First-principles data

Q: What does rev-vdW-DF2 give for Ag_5 on unpassivated Ge(100) p(2×2) (buckled-dimer reconstruction) (lowest form found, unreacted with the surface) (remark: the same calculation in r2SCAN+rVV10 missed its lab check; may include a change of the surface itself)?
A: The energy released per atom when isolated adatoms aggregate into the cluster (positive if exothermic) is 0.24 eV.